First-principles data

HSEsol gives the Cu_Pd^× defect in Au6 Cu1 Pd1 in P4/mmm, No. 123 (32-atom cell) a density of states within about 0.4 eV of the Fermi level of 0.245 states/eV per atom.
PET-MAD-S 1.6 (machine-learned potential) gives As1 P1 Sr2 Zn1 in P2_1/m, No. 11 a bulk modulus of 39 GPa.
vdW-DF3-opt1 gives the (110) surface plane of F3 In1 Tl1 in C2/m, No. 12 (8.4 Å film) an ionization energy of 6.20 eV.
DFT (PBEsol) predicts that the (110) surface plane of Cu1 O4 Y2 in Cmce, No. 64 (4.9 Å film) has a density of states within about 0.2 eV of the Fermi level of 0.596 states/eV per atom.
HSE06 hybrid DFT gives the Ni_In defect in TlSe-type InGaTe2 (1 in 8) a calculated widest gap near the Fermi level of 0.511 eV, a calculated gap between filled and empty levels of 0.511 eV, a net spin moment of the cell of 1 μB and a largest spin moment on one atom of 1.011 μB.
BEEF-vdW predicts that Br4 In1 O1 W1 in P-1, No. 2 has a density of states within about 0.4 eV of the Fermi level of 0.553 states/eV per atom.
TM gives the (100) surface plane of Br3 I1 Na1 in P-1, No. 2 (11.1 Å film) (remark: doubtful: it includes the strain energy of another functional's geometry) a surface energy of 0.18 J/m².
r2SCAN meta-GGA gives Fe3 In1 Sn2 in Cmmm, No. 65 (remark: not the ground state) a bulk modulus of 91 GPa.
r2SCAN-L gives a neutral Rh-on-Ca antisite in Ca2RhZn3 in R-3m (24-atom cell) a density of states within about 0.4 eV of the Fermi level of 0.510 states/eV per atom.
r2SCAN+rVV10 gives the V_B^× defect in B2 Co1 Ga1 O6 in R-3, No. 148 (40-atom cell, from the pure elements) (remark: doubtful: the run may have ended in a false, metastable or unconverged electronic or spin state) a formation energy of 9.96 eV.
HSE06 hybrid DFT predicts that Ni substituting for Pt in a sheet of PtPdTe3S (1 in 4) (remark: doubtful: it includes the strain energy of another functional's geometry) has a substitution energy of 0.67 eV.
DFT (PBEsol) gives Al4 Co3 Ni3 Ta2 in I4/mmm, No. 139 a volume of 12.2 Å³ per atom.